Computed values

* [Mn(C4H3O6)(H2O)3]⁻(aq), octahedral, sextet, ligand bound by 1 alcohol O and 2 carboxyl O, protonated at alcohol O; ligand, in any protonation state: L-tartrate: ωB97M-V/SMD//B3LYP-D4 with no outer waters Wiberg bond order, Mn to the alcoholic O of the ligand 0.27, Mn–ligand Wiberg bond order (carboxyl O donor) 0.16, WBI(Mn–OH₂) 0.13